First-principles data

r2SCAN gives PuPdSn (P63/mmc, no. 194) a states at Fermi level with spin-orbit coupling of 0.62 per eV per atom.